First-principles data

* hafnium tin carbide MAX phase, r2SCAN lattice parameters and atomic positions: r2SCAN + spin-orbit coupling + Boltzmann transport with a constant mean free path (remark: the same calculation in r2SCAN missed its lab check) apparent carrier density from the size of the mean Hall coefficient at 295 K 3.09 ×10²² cm⁻³, Hall mobility at 295 K per nm of mean free path 1.41 cm²/(V s)